Calculated properties

compound; space group; case; method; magnetization M [Bohr magnetons per atom]
tetragonal RuCu4Ni4; I4/mmm; -; HSE06; 0.59
(11-20)-oriented hexagonal Ni5Cu surface; P-6m2; slab thickness = 4.9 Å; r2SCAN; 0.66